Calculated properties

We ran r2SCAN+rVV10 on the etch step (*Si)3SiCl + H2O(g) + H2O(g) → (*Si)3Si(OH) + HCl(g) + H2O(g) (H2O replacing Cl, with a second H2O as the proton's relay) on Si(111), with one Cl on each top Si atom (1.15 nm² cell) (remark: this method missed its lab check on barriers) and found that its activation energy E_a, referenced to the adsorbed state is 0.89 eV, its transition-state energy relative to the separated reactants is 0.40 eV, its energy barrier of the back reaction from the adsorbed products is 0.98 eV and its overall activation energy with desorption included, taken as the largest climb from any state to a later one is 0.89 eV. When the etch step (*O)3SiF + HF(g) → (*O)2SiF2 + *OH (HF breaking the Si-O back bond) on amorphous SiO2 terminated with free OH groups at 1.4 per nm² (attack on the 1.66 Å bond of the Si with pre-reaction bonds to F (1.58 Å) and O (1.62, 1.64, 1.66 Å), in a cell of 1.45 nm²) is calculated with r2SCAN+rVV10 (remark: this method missed its lab check on barriers; one patch of a glass that a learned potential made; one site of one small amorphous model; the surface is metastable, as it has a lower form), the forward barrier from the adsorbed state is 0.76 eV, the transition-state energy relative to the separated reactants is 0.28 eV and the reverse barrier height is 2.24 eV.